Simulation summary

Formula & Space group & System & Theory & Result \\
\hline
zinc-blende gallium monophosphide & F-43m, cubic & Si_Ga-N_P pair & DFT-HSE06 & defect magnetic moment μ in the q = +1 state 0 μB; defect magnetic moment μ in the q = 0 state 1 μB; defect magnetic moment μ in the q = -1 state 0 μB \\
monoclinic ZrO2 & P21/c & Mg on Zr's site next to Sr on Zr's site & DFT-HSE06 & defect magnetic moment μ in the q = -4 state 0 μB \\